Simulation summary

DFT-LDA predicts that P substituting for O (site 4 of 11) in Bi4Ta2O11 (space group P-1) (1 in 22) has a total magnetization of the cell of 1 μ_B and a max. atomic spin moment ms of 0.502 μ_B. HSEsol predicts that Fr₂ScInCl₆(110) (space group Fm-3m) (d_slab = 15.4 Å) has an ionisation energy of 6.53 eV. rev-vdW-DF2 predicts that a 2D sheet of sudovikovite (platinum(IV) selenide) (2-layer slab) has an average nearest-neighbour interatomic distance of 2.527 Å. PBEsol+D3 predicts that MgHg₄STe₄(100) (space group I-4m2) (d_slab = 6.8 Å) has an E_vac − E_CBM of 4.16 eV. DFT-LDA predicts that a neutral Zn vacancy in Mg4Zn3 (space group R-3) (28-atom cell) has a DOS within ~0.4 eV of EF of 0.300 states/eV per atom. HSE predicts that Au substituting for Ga (site 1 of 2) in monoclinic Ga2S3 (space group Cc) (1 in 24) has a lattice parameter a of 11.42 Å, a b-axis lattice constant of 6.502 Å, a unit-cell edge length c of 7.058 Å, an avg. dopant–NN distance (4 neighbors) of 2.487 Å and a relative change in mean atomic volume of 0.553 %. PET-MAD-S 1.6 (machine-learned potential) predicts that Y₅ScAl₄ (space group P4/mmm) has an enthalpy of formation of -0.35 eV per atom. r2SCAN+SOC predicts that the (010) surface of WIrRh (space group P21/m) (4.3 Å film) (remark: doubtful: it includes the strain energy of another functional's geometry) has a surface energy per unit area of 2.55 J/m2. HSE predicts that MnV₃Cr₃Ru (space group Pmmm) (remark: doubtful: a missing or small moment may come from starting with too little spin, or none) has an enthalpy of formation of 0.38 eV per atom. GW (G₀W₀@HSE06) predicts that a neutral Sr interstitial in distrontium stannate (space group Pbam) (28-atom supercell) has a calculated occupied-unoccupied gap of 1.639 eV. r²SCAN predicts that PdAu₄Al(010) (space group Amm2) (d_slab = 4.0 Å) (remark: doubtful: it includes the strain energy of another functional's geometry) has a surface energy per unit area of 1.17 J/m2. GGA-PBEsol predicts that a Rh substitutional on Au in A15 Nb₃Au (on 1 of 8 sublattice sites) has a DOS within ~0.4 eV of EF of 1.123 states/eV per atom. GGA-PBEsol gives CsHg₂TlSe₄ (space group I222) an isotropic aggregate VS of 1.084 km s⁻¹ and a θD from elastic constants of 111.6 K. GGA-PBEsol gives Fe₂Co₃Si₃ (space group Amm2) an enthalpy of formation of -0.52 eV per atom. HSE12s predicts that Pt2PdTe6 (space group P-31m) has a calculated bandgap energy of 0.00 eV. PBEsol+SOC predicts that FeCo₅(110) (space group P4/mmm) (d_slab = 3.5 Å) has a net magnetic moment μ of 1.96 μB/atom.